Relaxed structures from a DFT study of Os on Ga's site in GaN (P63mc)

They can include metastable forms and reference structures, such as a clean host or a free molecule. Learned potentials proposed many of the starting structures, and made any amorphous part.

A periodic cell (Ga149N150Os, charge +2, net moment 1 μB), relaxed in HSE06:
300
Lattice="15.9242 0 0 -7.9621 13.7908 0 0 0 15.534" pbc="T T T"
Ga 6.385 1.839 -0.001
Ga 9.548 1.84 -0.002
Ga 3.263 1.869 0.024
Ga 12.688 1.861 0.026
Ga -1.668 4.646 0.033
Ga 4.796 4.608 -0.001
Ga 11.125 4.605 0.001
Ga 1.657 4.65 0.024
Ga -3.195 7.365 0
Ga -0.003 7.368 0.005
Ga 3.193 7.368 -0.001
Ga -4.774 10.1 0
Ga -1.591 10.114 -0.001
Ga 1.59 10.116 -0.001
Ga 4.775 10.108 -0.002
Ga 7.958 10.091 0.001
Ga -6.365 12.782 0.033
Ga 6.364 12.816 0.026
Ga -3.176 12.863 0.005
Ga 0.001 12.869 -0.001
Ga 3.178 12.867 0.003
N -0.007 1.835 1.857
N 6.369 1.839 1.949
N 9.555 1.839 1.949
N 4.776 4.596 1.949
N 7.961 4.596 1.949
N 3.185 7.355 1.949
N 6.369 7.355 1.949
N 9.553 7.355 1.949
N 1.592 10.113 1.95
N 4.777 10.114 1.949
N -0.001 12.871 1.95
N 3.19 1.841 1.951
N 12.736 1.842 1.956
N -1.598 4.598 1.961
N 1.597 4.6 1.951
N 11.146 4.596 1.951
N -3.186 7.354 1.95
N -0.001 7.354 1.953
N -4.779 10.112 1.95
N -1.594 10.113 1.95
N 7.961 10.113 1.951
N -6.371 12.866 1.961
N -3.186 12.871 1.953
N 3.185 12.872 1.952
N 6.37 12.867 1.957
Ga 1.632 0.901 2.599
Ga 4.795 0.912 2.599
Ga 7.963 0.917 2.59
Ga 11.133 0.914 2.598
Ga 14.299 0.901 2.592
Ga 0.004 3.722 2.599
Ga 3.197 3.685 2.605
Ga 6.373 3.678 2.591
Ga 9.55 3.678 2.591
Ga 12.725 3.682 2.608
Ga 4.779 6.439 2.591
Ga 7.961 6.435 2.589
Ga 11.143 6.438 2.592
Ga -1.597 6.453 2.602
Ga 1.594 6.455 2.599
Ga -3.184 9.195 2.592
Ga -0.001 9.199 2.591
Ga 3.183 9.196 2.59
Ga 6.367 9.19 2.591
Ga 9.554 9.189 2.592
Ga -4.765 11.94 2.602
Ga -1.588 11.949 2.591
Ga 4.765 11.943 2.598
Ga 7.959 11.938 2.608
Ga 1.589 11.95 2.59
N 1.585 0.924 4.529
N 4.774 0.919 4.543
N 7.961 0.919 4.539
N 11.148 0.919 4.543
N 14.337 0.923 4.529
N 0 3.669 4.529
N 3.183 3.677 4.545
N 6.368 3.677 4.54
N 9.554 3.677 4.54
N 12.738 3.677 4.548
N -1.592 6.435 4.545
N 1.591 6.434 4.543
N 4.776 6.435 4.54
N 7.961 6.435 4.539
N 11.147 6.435 4.541
N -3.186 9.194 4.541
N -0.001 9.193 4.54
N 3.184 9.194 4.539
N 6.369 9.194 4.54
N 9.554 9.194 4.541
N -4.778 11.953 4.545
N -1.593 11.952 4.54
N 1.592 11.952 4.54
N 4.777 11.953 4.543
N 7.961 11.952 4.548
Ga -0.003 1.837 5.188
Ga 3.188 1.84 5.183
Ga 6.372 1.84 5.18
Ga 9.552 1.84 5.18
Ga 12.735 1.839 5.182
Ga -1.597 4.599 5.182
Ga 1.595 4.6 5.183
Ga 4.782 4.6 5.181
Ga 7.961 4.598 5.177
Ga 11.14 4.6 5.182
Ga -3.189 7.357 5.181
Ga -0.001 7.359 5.182
Ga 3.187 7.357 5.18
Ga 6.37 7.354 5.177
Ga 9.552 7.354 5.178
Ga -4.778 10.109 5.181
Ga -1.593 10.113 5.179
Ga 1.592 10.114 5.178
Ga 4.777 10.11 5.18
Ga 7.961 10.106 5.182
Ga -6.37 12.866 5.183
Ga -3.182 12.869 5.182
Ga 0 12.871 5.178
Ga 3.181 12.869 5.181
Ga 6.367 12.868 5.182
N 0 1.839 7.136
N 3.182 1.837 7.132
N 6.369 1.839 7.13
N 9.554 1.839 7.13
N 12.741 1.837 7.132
N -1.591 4.595 7.132
N 1.59 4.596 7.132
N 4.776 4.597 7.13
N 7.961 4.597 7.129
N 11.146 4.597 7.131
N -3.186 7.355 7.131
N -0.001 7.355 7.132
N 3.184 7.355 7.13
N 6.369 7.355 7.129
N 9.554 7.355 7.129
N -4.778 10.113 7.131
N -1.593 10.113 7.13
N 1.592 10.113 7.129
N 4.777 10.113 7.13
N 7.961 10.113 7.131
N -6.37 12.874 7.132
N -3.185 12.871 7.132
N -0.001 12.871 7.129
N 3.184 12.871 7.131
N 6.369 12.874 7.132
Ga 1.594 0.918 7.769
Ga 4.781 0.917 7.764
Ga 7.962 0.918 7.764
Ga 11.143 0.918 7.764
Ga 14.329 0.918 7.768
Ga -0.001 3.68 7.769
Ga 3.187 3.679 7.763
Ga 6.371 3.678 7.764
Ga 9.552 3.678 7.765
Ga 12.736 3.679 7.763
Ga -1.594 6.44 7.764
Ga 1.592 6.44 7.764
Ga 4.778 6.437 7.764
Ga 7.961 6.435 7.764
Ga 11.145 6.437 7.765
Ga -3.185 9.194 7.765
Ga 0 9.196 7.765
Ga 3.184 9.195 7.764
Ga 6.368 9.192 7.765
Ga 9.554 9.192 7.765
Ga -4.775 11.949 7.764
Ga 4.774 11.95 7.764
Ga 7.961 11.948 7.763
Ga -1.591 11.951 7.765
Ga 1.59 11.951 7.764
N 1.593 0.919 9.732
N 4.779 0.919 9.719
N 7.962 0.919 9.718
N 11.146 0.919 9.718
N 14.331 0.919 9.73
N -0.001 3.679 9.732
N 3.186 3.678 9.72
N 6.37 3.677 9.718
N 9.554 3.677 9.719
N 12.737 3.678 9.719
N -1.593 6.437 9.719
N 1.592 6.438 9.719
N 4.777 6.436 9.718
N 7.961 6.436 9.717
N 11.146 6.436 9.719
N -3.185 9.194 9.719
N 0 9.194 9.718
N 3.184 9.195 9.718
N 6.369 9.194 9.719
N 9.554 9.193 9.719
N -4.777 11.951 9.719
N -1.592 11.952 9.718
N 1.592 11.952 9.718
N 4.776 11.952 9.718
N 7.962 11.95 9.719
Ga -0.001 1.838 10.336
Ga 3.196 1.842 10.34
Ga 6.374 1.84 10.349
Ga 9.552 1.84 10.349
Ga 12.729 1.842 10.343
Ga -1.603 4.605 10.341
Ga 1.601 4.605 10.34
Ga 4.783 4.601 10.349
Ga -3.189 7.358 10.35
Ga -0.001 7.36 10.349
Ga 3.188 7.359 10.349
Ga -4.777 10.109 10.35
Ga 4.776 10.111 10.349
Ga -6.368 12.859 10.341
Ga -3.182 12.868 10.349
Ga 3.182 12.87 10.349
Ga 6.367 12.862 10.343
Ga 7.962 4.598 10.35
Ga 11.141 4.6 10.35
Ga 6.371 7.355 10.35
Ga 9.552 7.354 10.351
Ga -1.592 10.113 10.351
Ga 1.592 10.114 10.351
Ga 7.961 10.107 10.35
Ga 0 12.871 10.351
N 0.003 1.841 12.337
N 3.192 1.841 12.311
N 6.371 1.839 12.306
N 9.555 1.839 12.306
N 12.735 1.842 12.308
N -1.6 4.602 12.312
N 1.598 4.602 12.311
N 4.778 4.597 12.307
N 7.961 4.597 12.306
N 11.146 4.597 12.307
N -3.187 7.355 12.307
N -0.002 7.356 12.307
N 3.186 7.357 12.306
N 6.369 7.355 12.306
N 9.553 7.354 12.306
N -4.779 10.111 12.307
N -1.593 10.113 12.306
N 1.592 10.114 12.306
N 4.778 10.113 12.306
N 7.962 10.112 12.307
N -6.37 12.863 12.312
N -3.185 12.87 12.307
N 0 12.871 12.306
N 3.185 12.872 12.306
N 6.37 12.866 12.308
Ga 1.617 0.904 12.856
Ga 4.792 0.913 12.933
Ga 7.964 0.917 12.937
Ga 11.137 0.916 12.934
Ga 14.31 0.907 12.884
Ga -0.001 3.707 12.857
Ga 3.196 3.684 12.933
Ga 6.374 3.678 12.938
Ga 9.55 3.678 12.938
Ga 12.727 3.681 12.938
Ga 4.779 6.439 12.938
Ga 7.961 6.435 12.94
Ga 11.143 6.438 12.939
Ga -1.597 6.45 12.936
Ga 1.594 6.452 12.933
Ga -3.184 9.195 12.937
Ga 0 9.199 12.939
Ga 3.183 9.197 12.937
Ga 6.368 9.19 12.938
Ga 9.554 9.19 12.939
Ga -4.767 11.941 12.936
Ga -1.588 11.95 12.939
Ga 4.769 11.946 12.934
Ga 7.959 11.94 12.938
Ga 1.59 11.951 12.939
N 1.58 0.901 14.914
N 4.778 0.913 14.892
N 7.965 0.916 14.892
N 11.155 0.917 14.892
N 14.366 0.939 14.894
N -0.022 3.676 14.915
N 3.181 3.676 14.894
N 6.368 3.674 14.893
N 9.552 3.675 14.894
N 12.734 3.675 14.898
N -1.592 6.439 14.895
N 1.587 6.44 14.892
N 4.773 6.436 14.893
N 7.96 6.435 14.894
N 11.147 6.436 14.895
N -3.183 9.195 14.893
N 0 9.194 14.894
N 3.183 9.198 14.892
N 6.365 9.193 14.894
N 9.555 9.194 14.895
N 7.957 11.949 14.898
N -4.774 11.951 14.895
N -1.592 11.952 14.894
N 1.594 11.953 14.894
N 4.779 11.961 14.892
Os 0.051 1.869 15.429
Ga 7.961 4.598 15.532
Ga 6.37 7.354 15.532
Ga 9.551 7.353 15.532

A periodic cell (Ga149N150Os, charge +1), relaxed in HSE06:
300
Lattice="15.9242 0 0 -7.9621 13.7908 0 0 0 15.534" pbc="T T T"
Ga 6.378 1.84 0
Ga 9.545 1.84 0
Ga 3.232 1.853 0.019
Ga 12.691 1.853 0.019
Ga -1.629 4.631 0.019
Ga 1.628 4.631 0.019
Ga 4.787 4.603 0
Ga 11.137 4.603 0
Ga -3.191 7.362 0
Ga -0.001 7.363 0.002
Ga 3.19 7.362 0
Ga -4.774 10.105 0
Ga -1.592 10.114 -0.001
Ga 1.591 10.114 -0.001
Ga 4.773 10.105 0
Ga 7.962 10.102 0
Ga -6.359 12.823 0.019
Ga 6.358 12.823 0.019
Ga -3.178 12.867 0.002
Ga -0.001 12.87 -0.001
Ga 3.177 12.867 0.002
N -0.001 1.839 1.906
N 3.189 1.84 1.957
N 6.369 1.839 1.951
N 9.554 1.839 1.951
N 12.734 1.84 1.957
N -1.597 4.6 1.957
N 1.596 4.6 1.957
N 4.777 4.597 1.951
N 7.962 4.597 1.95
N 11.146 4.597 1.951
N -3.186 7.355 1.951
N -0.001 7.355 1.952
N 3.185 7.355 1.951
N 6.369 7.355 1.95
N 9.554 7.355 1.95
N -4.778 10.113 1.951
N -1.593 10.113 1.951
N 1.592 10.113 1.951
N 4.777 10.113 1.951
N 7.962 10.113 1.951
N -6.37 12.867 1.957
N -3.185 12.871 1.952
N 0 12.871 1.951
N 3.184 12.871 1.952
N 6.369 12.867 1.957
Ga 1.605 0.912 2.588
Ga 4.785 0.916 2.595
Ga 7.962 0.918 2.59
Ga 11.138 0.916 2.595
Ga 14.319 0.912 2.588
Ga -0.001 3.692 2.588
Ga 3.191 3.681 2.599
Ga 6.371 3.678 2.589
Ga 9.552 3.678 2.589
Ga 12.733 3.681 2.599
Ga -1.594 6.445 2.595
Ga 1.593 6.445 2.595
Ga 4.778 6.437 2.589
Ga 7.962 6.436 2.588
Ga 11.145 6.437 2.589
Ga -3.184 9.194 2.59
Ga 0 9.196 2.589
Ga 3.183 9.194 2.59
Ga 6.369 9.192 2.589
Ga 9.555 9.192 2.589
Ga -4.771 11.946 2.596
Ga 4.77 11.946 2.595
Ga 7.962 11.945 2.599
Ga -1.591 11.951 2.589
Ga 1.59 11.951 2.589
N 1.588 0.922 4.535
N 4.776 0.919 4.544
N 7.962 0.919 4.541
N 11.147 0.919 4.544
N 14.335 0.922 4.535
N -0.001 3.673 4.535
N 3.184 3.677 4.545
N 6.369 3.677 4.54
N 9.554 3.677 4.54
N 12.739 3.677 4.545
N -1.592 6.435 4.544
N 1.591 6.435 4.544
N 4.777 6.436 4.54
N 7.962 6.436 4.54
N 11.147 6.436 4.54
N -3.185 9.194 4.541
N 0 9.194 4.54
N 3.184 9.194 4.541
N 6.369 9.194 4.54
N 9.554 9.194 4.54
N -4.778 11.952 4.544
N -1.593 11.952 4.54
N 1.592 11.952 4.54
N 4.777 11.952 4.544
N 7.962 11.952 4.545
Ga -0.001 1.839 5.183
Ga 3.185 1.839 5.179
Ga 6.371 1.84 5.178
Ga 9.552 1.84 5.178
Ga 12.738 1.839 5.179
Ga -1.593 4.598 5.179
Ga 1.592 4.598 5.179
Ga 4.78 4.598 5.179
Ga 7.962 4.598 5.177
Ga 11.144 4.598 5.179
Ga -3.187 7.356 5.178
Ga -0.001 7.357 5.18
Ga 3.186 7.356 5.178
Ga 6.37 7.355 5.177
Ga 9.553 7.355 5.177
Ga -4.778 10.111 5.178
Ga -1.593 10.113 5.177
Ga 1.592 10.113 5.177
Ga 4.777 10.111 5.178
Ga 7.962 10.11 5.179
Ga -6.37 12.87 5.179
Ga -3.183 12.87 5.18
Ga -0.001 12.871 5.177
Ga 3.182 12.87 5.18
Ga 6.369 12.87 5.179
N -0.001 1.839 7.135
N 3.183 1.838 7.132
N 6.369 1.839 7.13
N 9.554 1.839 7.13
N 12.741 1.838 7.132
N -1.591 4.596 7.132
N 1.59 4.596 7.132
N 4.777 4.597 7.13
N 7.962 4.597 7.129
N 11.146 4.597 7.13
N -3.186 7.355 7.13
N -0.001 7.356 7.13
N 3.185 7.355 7.13
N 6.369 7.355 7.129
N 9.554 7.355 7.129
N -4.778 10.113 7.13
N -1.593 10.113 7.129
N 1.592 10.113 7.129
N 4.777 10.113 7.13
N 7.962 10.113 7.13
N -6.37 12.873 7.132
N -3.185 12.871 7.131
N 0 12.871 7.129
N 3.184 12.871 7.131
N 6.369 12.873 7.132
Ga 1.592 0.919 7.769
Ga 4.779 0.918 7.763
Ga 7.962 0.919 7.764
Ga 11.144 0.918 7.763
Ga 14.331 0.919 7.769
Ga -0.001 3.678 7.769
Ga 3.186 3.679 7.763
Ga 6.37 3.678 7.765
Ga 9.553 3.678 7.765
Ga 12.737 3.679 7.763
Ga -1.593 6.438 7.763
Ga 1.592 6.438 7.763
Ga 4.778 6.436 7.765
Ga 7.962 6.436 7.765
Ga 11.146 6.436 7.765
Ga -3.185 9.194 7.764
Ga -0.001 9.195 7.765
Ga 3.184 9.194 7.764
Ga 6.369 9.193 7.765
Ga 9.554 9.193 7.765
Ga 7.962 11.95 7.763
Ga -4.776 11.95 7.763
Ga -1.592 11.951 7.765
Ga 1.591 11.951 7.765
Ga 4.775 11.95 7.763
N 1.591 0.92 9.73
N 4.778 0.919 9.717
N 7.962 0.919 9.718
N 11.145 0.919 9.717
N 14.332 0.92 9.73
N -0.001 3.676 9.73
N 3.186 3.678 9.717
N 6.37 3.678 9.718
N 9.554 3.678 9.718
N 12.737 3.678 9.717
N -1.593 6.437 9.717
N 1.592 6.437 9.717
N 4.777 6.436 9.718
N 7.962 6.436 9.718
N 11.146 6.436 9.718
N -3.185 9.194 9.718
N -0.001 9.194 9.718
N 3.184 9.194 9.718
N 6.369 9.193 9.718
N 9.554 9.193 9.718
N 7.962 11.95 9.717
N -4.776 11.951 9.717
N -1.593 11.952 9.718
N 1.592 11.952 9.718
N 4.775 11.951 9.717
Ga 3.192 1.842 10.345
Ga 12.731 1.842 10.345
Ga -1.599 4.602 10.345
Ga 1.598 4.602 10.345
Ga -6.369 12.863 10.345
Ga 6.368 12.863 10.345
Ga -0.001 1.839 10.355
Ga 6.372 1.839 10.351
Ga 9.552 1.839 10.351
Ga 4.78 4.599 10.352
Ga 7.962 4.598 10.352
Ga 11.143 4.599 10.352
Ga -3.187 7.357 10.351
Ga -0.001 7.357 10.351
Ga 3.186 7.357 10.351
Ga 6.37 7.354 10.352
Ga 9.553 7.354 10.352
Ga -4.777 10.111 10.351
Ga -1.593 10.113 10.352
Ga 1.592 10.113 10.352
Ga 4.776 10.111 10.351
Ga 7.962 10.109 10.352
Ga -3.183 12.87 10.351
Ga -0.001 12.871 10.352
Ga 3.182 12.87 10.351
N -0.001 1.839 12.347
N 3.193 1.842 12.304
N 6.371 1.84 12.306
N 9.552 1.84 12.306
N 12.73 1.842 12.304
N -1.601 4.603 12.304
N 1.6 4.603 12.304
N 4.778 4.597 12.308
N 7.962 4.597 12.307
N 11.146 4.597 12.308
N -3.187 7.356 12.306
N 0 7.355 12.307
N 3.186 7.356 12.306
N 6.37 7.355 12.307
N 9.554 7.355 12.307
N -4.778 10.111 12.306
N -1.593 10.113 12.306
N 1.592 10.113 12.306
N 4.777 10.111 12.306
N 7.962 10.112 12.308
N -6.369 12.862 12.304
N -3.185 12.871 12.307
N -0.001 12.871 12.306
N 3.184 12.871 12.307
N 6.368 12.862 12.304
Ga 1.619 0.904 12.899
Ga 4.787 0.917 12.937
Ga 7.962 0.918 12.94
Ga 11.137 0.917 12.937
Ga 14.305 0.904 12.899
Ga 0 3.708 12.899
Ga 3.19 3.681 12.94
Ga 6.371 3.678 12.941
Ga 9.552 3.678 12.941
Ga 12.733 3.681 12.94
Ga -1.596 6.445 12.937
Ga 1.595 6.445 12.937
Ga 4.778 6.437 12.941
Ga 7.962 6.436 12.941
Ga 11.145 6.437 12.941
Ga -3.184 9.194 12.94
Ga -0.001 9.196 12.941
Ga 3.183 9.194 12.94
Ga 6.369 9.191 12.941
Ga 9.555 9.191 12.941
Ga -4.771 11.944 12.937
Ga 4.77 11.944 12.937
Ga 7.962 11.945 12.94
Ga -1.591 11.951 12.941
Ga 1.59 11.951 12.941
N 1.621 0.903 14.889
N 4.782 0.916 14.893
N 7.962 0.917 14.894
N 11.141 0.916 14.893
N 14.302 0.903 14.889
N -0.001 3.711 14.889
N 3.184 3.677 14.898
N 6.37 3.676 14.895
N 9.554 3.676 14.895
N 12.739 3.677 14.898
N -1.593 6.442 14.893
N 1.592 6.442 14.893
N 4.776 6.437 14.895
N 7.962 6.436 14.895
N 11.147 6.437 14.895
N -3.183 9.195 14.894
N -0.001 9.195 14.895
N 3.182 9.195 14.894
N 6.368 9.194 14.895
N 9.555 9.194 14.895
N -4.772 11.949 14.893
N 4.771 11.949 14.893
N -1.592 11.951 14.895
N 1.591 11.951 14.895
N 7.962 11.952 14.898
Os -0.001 1.839 15.418
Ga 7.962 4.598 15.532
Ga 6.371 7.354 15.532
Ga 9.553 7.354 15.532

A periodic cell (Ga149N150Os, net moment 1 μB), relaxed in HSE06:
300
Lattice="15.9242 0 0 -7.9621 13.7908 0 0 0 15.534" pbc="T T T"
Ga 3.175 1.828 0.004
Ga 6.368 1.836 -0.001
Ga 9.555 1.836 -0.001
Ga 12.748 1.828 0.004
Ga 4.78 4.592 -0.001
Ga 7.961 4.592 -0.001
Ga 11.143 4.592 -0.001
Ga -1.636 4.656 0.021
Ga 1.635 4.656 0.021
Ga 6.37 7.347 -0.001
Ga 9.553 7.347 -0.001
Ga -3.199 7.374 0.002
Ga 3.197 7.373 0.002
Ga -4.779 10.108 0.001
Ga 4.778 10.108 0.001
Ga 7.962 10.093 0.001
Ga -6.375 12.832 0.01
Ga 6.374 12.832 0.01
Ga -0.001 12.873 -0.001
N 0 1.851 1.918
N 3.185 1.839 1.953
N 6.368 1.837 1.952
N 9.555 1.837 1.952
N 12.738 1.839 1.953
N -1.599 4.612 1.962
N 1.598 4.612 1.962
N 4.776 4.595 1.952
N 7.962 4.594 1.952
N 11.147 4.595 1.952
N -3.189 7.36 1.956
N -0.001 7.36 1.953
N 3.188 7.36 1.955
N 6.369 7.351 1.953
N 9.554 7.351 1.953
N -4.78 10.111 1.954
N -1.594 10.116 1.952
N 1.593 10.116 1.952
N 4.778 10.111 1.954
N 7.962 10.106 1.954
N -6.372 12.86 1.958
N -3.187 12.871 1.952
N -0.001 12.872 1.952
N 3.186 12.871 1.952
N 6.371 12.86 1.958
Ga 1.583 0.919 2.564
Ga 4.775 0.918 2.588
Ga 7.962 0.92 2.588
Ga 11.148 0.918 2.588
Ga 14.34 0.919 2.564
Ga -0.001 3.682 2.576
Ga 3.184 3.676 2.591
Ga 6.369 3.676 2.588
Ga 9.554 3.676 2.588
Ga 12.739 3.676 2.591
Ga -1.594 6.448 2.596
Ga 1.593 6.448 2.596
Ga 4.777 6.434 2.589
Ga 7.961 6.433 2.588
Ga 11.146 6.434 2.589
Ga -3.187 9.197 2.591
Ga -0.001 9.2 2.587
Ga 3.185 9.197 2.591
Ga 6.369 9.19 2.589
Ga 9.554 9.19 2.589
Ga 7.962 11.945 2.595
Ga -4.778 11.95 2.591
Ga -1.594 11.954 2.587
Ga 1.593 11.954 2.587
Ga 4.777 11.95 2.591
N 1.588 0.921 4.529
N 4.775 0.92 4.541
N 7.962 0.92 4.541
N 11.148 0.92 4.541
N 14.335 0.921 4.529
N -0.001 3.68 4.537
N 3.183 3.678 4.543
N 6.369 3.677 4.541
N 9.554 3.677 4.541
N 12.74 3.678 4.543
N -1.593 6.441 4.547
N 1.592 6.441 4.547
N 4.776 6.435 4.542
N 7.962 6.434 4.542
N 11.147 6.435 4.542
N -3.186 9.196 4.543
N -0.001 9.198 4.541
N 3.184 9.196 4.543
N 6.369 9.192 4.542
N 9.554 9.192 4.542
N 7.962 11.949 4.546
N -4.778 11.953 4.544
N -1.593 11.954 4.541
N 1.592 11.954 4.541
N 4.777 11.953 4.544
Ga -0.001 1.841 5.172
Ga 3.179 1.837 5.172
Ga 6.368 1.839 5.176
Ga 9.555 1.839 5.176
Ga 12.744 1.837 5.172
Ga -1.592 4.599 5.176
Ga 1.59 4.599 5.176
Ga 4.777 4.596 5.177
Ga 7.962 4.596 5.177
Ga 11.146 4.596 5.177
Ga -3.188 7.358 5.178
Ga -0.001 7.361 5.179
Ga 3.186 7.358 5.178
Ga 6.369 7.354 5.177
Ga 9.554 7.354 5.177
Ga -4.779 10.114 5.178
Ga -1.593 10.116 5.177
Ga 1.592 10.116 5.177
Ga 4.778 10.114 5.178
Ga 7.962 10.111 5.178
Ga -6.371 12.875 5.173
Ga -3.186 12.872 5.177
Ga -0.001 12.873 5.176
Ga 3.185 12.872 5.177
Ga 6.37 12.875 5.173
N -0.001 1.841 7.129
N 3.181 1.838 7.129
N 6.368 1.839 7.13
N 9.555 1.839 7.13
N 12.742 1.838 7.129
N -1.592 4.598 7.131
N 1.591 4.598 7.131
N 4.777 4.597 7.129
N 7.962 4.596 7.13
N 11.146 4.597 7.129
N -3.187 7.357 7.13
N -0.001 7.359 7.13
N 3.186 7.357 7.13
N 6.369 7.354 7.13
N 9.554 7.354 7.13
N -4.779 10.114 7.13
N -1.593 10.115 7.13
N 1.592 10.115 7.13
N 4.778 10.114 7.13
N 7.962 10.111 7.13
N -6.371 12.875 7.129
N -3.185 12.872 7.13
N -0.001 12.872 7.13
N 3.184 12.872 7.13
N 6.37 12.875 7.129
Ga 1.589 0.921 7.769
Ga 4.775 0.92 7.764
Ga 7.962 0.92 7.765
Ga 11.148 0.92 7.764
Ga 14.334 0.921 7.769
Ga -0.001 3.677 7.768
Ga 3.185 3.677 7.762
Ga 6.369 3.677 7.765
Ga 9.554 3.677 7.765
Ga 12.738 3.677 7.762
Ga -1.593 6.44 7.762
Ga 1.592 6.44 7.762
Ga 4.777 6.435 7.765
Ga 7.962 6.435 7.766
Ga 11.146 6.435 7.765
Ga -3.186 9.196 7.765
Ga -0.001 9.197 7.767
Ga 3.185 9.196 7.765
Ga 6.369 9.193 7.765
Ga 9.554 9.193 7.765
Ga -4.778 11.953 7.763
Ga -1.593 11.954 7.766
Ga 1.592 11.954 7.766
Ga 4.777 11.953 7.763
Ga 7.962 11.951 7.76
N 1.586 0.922 9.729
N 4.775 0.92 9.718
N 7.962 0.92 9.718
N 11.148 0.92 9.718
N 14.337 0.922 9.729
N -0.001 3.679 9.728
N 3.186 3.676 9.715
N 6.369 3.677 9.719
N 9.554 3.677 9.719
N 12.737 3.676 9.715
N -1.594 6.442 9.714
N 1.592 6.442 9.714
N 4.777 6.435 9.718
N 7.962 6.434 9.719
N 11.146 6.435 9.718
N -3.186 9.196 9.717
N -0.001 9.197 9.719
N 3.184 9.196 9.717
N 6.369 9.191 9.718
N 9.554 9.191 9.718
N 7.962 11.948 9.712
N -4.778 11.952 9.715
N -1.593 11.954 9.719
N 1.592 11.954 9.719
N 4.776 11.952 9.715
Ga -1.601 4.605 10.342
Ga 1.6 4.605 10.342
Ga -6.372 12.865 10.349
Ga 6.371 12.865 10.349
Ga -0.001 1.843 10.373
Ga 3.185 1.839 10.355
Ga 6.369 1.838 10.354
Ga 9.554 1.838 10.354
Ga 12.738 1.839 10.355
Ga 4.777 4.596 10.354
Ga 7.962 4.596 10.354
Ga 11.146 4.597 10.354
Ga -3.188 7.359 10.352
Ga -0.001 7.359 10.353
Ga 3.187 7.359 10.352
Ga 6.369 7.353 10.354
Ga 9.554 7.353 10.354
Ga -4.779 10.113 10.352
Ga -1.594 10.115 10.354
Ga 1.593 10.115 10.354
Ga 4.778 10.113 10.352
Ga 7.962 10.11 10.353
Ga -3.187 12.871 10.354
Ga -0.001 12.872 10.355
Ga 3.186 12.871 10.354
N 3.183 1.838 12.309
N 6.369 1.837 12.307
N 9.554 1.837 12.307
N 12.74 1.838 12.309
N -1.609 4.615 12.292
N 1.608 4.615 12.292
N 4.776 4.595 12.308
N 7.961 4.594 12.307
N 11.147 4.595 12.308
N -3.191 7.361 12.304
N -0.001 7.359 12.308
N 3.19 7.361 12.304
N 6.369 7.351 12.307
N 9.553 7.351 12.307
N -4.78 10.111 12.304
N -1.594 10.115 12.308
N 1.593 10.115 12.308
N 4.779 10.111 12.304
N 7.962 10.104 12.305
N -6.373 12.857 12.297
N -3.188 12.871 12.308
N -0.001 12.872 12.308
N 3.187 12.871 12.308
N 6.372 12.857 12.297
N -0.001 1.853 12.362
Ga 1.605 0.895 12.944
Ga 4.777 0.918 12.945
Ga 7.962 0.919 12.944
Ga 11.146 0.918 12.945
Ga 14.318 0.895 12.943
Ga -0.001 3.74 12.9
Ga 3.183 3.677 12.944
Ga 6.369 3.676 12.943
Ga 9.554 3.676 12.943
Ga 12.74 3.677 12.944
Ga 4.777 6.434 12.943
Ga 7.961 6.432 12.943
Ga 11.146 6.434 12.943
Ga -1.6 6.451 12.943
Ga 1.599 6.451 12.943
Ga -3.188 9.198 12.942
Ga -0.001 9.199 12.944
Ga 3.187 9.198 12.942
Ga 6.369 9.189 12.943
Ga 9.554 9.189 12.943
Ga -4.779 11.946 12.944
Ga 4.778 11.946 12.944
Ga 7.962 11.94 12.944
Ga -1.594 11.954 12.944
Ga 1.593 11.954 12.944
N 1.612 0.847 14.893
N 14.311 0.847 14.893
N 4.776 0.918 14.897
N 7.962 0.92 14.897
N 11.148 0.918 14.897
N 3.181 3.675 14.898
N 6.37 3.674 14.896
N 9.553 3.674 14.896
N 12.742 3.675 14.898
N -0.001 3.901 14.851
N 4.777 6.432 14.898
N 7.961 6.43 14.897
N 11.146 6.432 14.897
N -1.611 6.476 14.895
N 1.609 6.475 14.895
N -3.188 9.202 14.895
N -0.001 9.204 14.897
N 3.186 9.202 14.895
N 6.367 9.183 14.897
N 9.556 9.183 14.897
N -4.771 11.937 14.895
N 4.77 11.937 14.895
N 7.962 11.923 14.895
N -1.593 11.956 14.897
N 1.592 11.956 14.897
Os -0.001 2.011 15.388
Ga -0.001 7.366 15.532
Ga -1.594 10.118 15.532
Ga 1.593 10.118 15.532
Ga -3.189 12.869 15.532
Ga 3.188 12.869 15.532
